According to HSE06+D3(BJ)//r2SCAN+rVV10, a cluster of 2 Au atoms on a MoSe2 monolayer (non-reacted adsorption configuration) (remark: the same calculation in r2SCAN+rVV10 missed its lab check) has an energy of the heaped or upright form less the flat-lying form of -0.16 eV.
At the r2SCAN+rVV10 level, a 5-atom Ru cluster on Si(111), with one CH3 on each top Si atom (unreacted with the surface) (remark: this method missed its lab check; may include a change of the surface itself; an atom lies within the surface; the lowest form lies wholly beneath the top layer; the two forms lie at unlike depths, so it's no preference of shape; the flat form isn't level) shows an energy of the heaped or upright form less the flat-lying form of 13.91 eV.
According to DFT-PBEsol, Bi_2/GaAs(110) (clean surface) (non-reacted adsorption configuration) (remark: the same calculation in r2SCAN+rVV10 missed its lab check) has an energy of the heaped or upright form less the flat-lying form of 1.18 eV.
At the DFT-PBEsol level, a 5-atom Zn cluster on TiN(111), with a full layer of F in the places of the next N (unreacted with the surface) (remark: the same calculation in r2SCAN+rVV10 missed its lab check; a larger cell may hold a lower, longer shape; an idealized termination) shows an energy of the heaped or upright form less the flat-lying form of -0.62 eV.
At the HSE06+D3(BJ)//r2SCAN+rVV10 level, Au_4 adsorbed on TMS-functionalized α-cristobalite SiO2(101) (2.4 O-TMS and 2.4 OH groups per nm²) (non-reacted adsorption configuration) (remark: the same calculation in r2SCAN+rVV10 missed its lab check; may include a change of the surface itself; an atom lies within the surface; the flat form isn't level) shows an energy of the heaped or upright form less the flat-lying form of 0.05 eV.
At the r2SCAN+rVV10 level, Pd_6 cluster on β-Si3N4(10-10) with 4.5 NH2 and 4.5 NH groups per nm² (non-reacted adsorption configuration) (remark: this method missed its lab check; an atom lies within the surface; a lower flat form between the capping groups may have been missed; the flat form isn't level) shows an energy of the heaped or upright form less the flat-lying form of -0.84 eV.
According to DFT-PBEsol, a 5-atom Ag nanocluster on a bare rutile TiO2(110) support (non-reacted adsorption configuration) (remark: the same calculation in r2SCAN+rVV10 missed its lab check; the heaped form may be barely stable, or a saddle; depends on the slab's thickness) has an energy of the heaped or upright form less the flat-lying form of 0.44 eV.
According to rev-vdW-DF2, a cluster of 5 Zn atoms on a MoTe2 monolayer (non-reacted adsorption configuration) (remark: the same calculation in r2SCAN+rVV10 missed its lab check) has an energy of the heaped or upright form less the flat-lying form of 0.13 eV.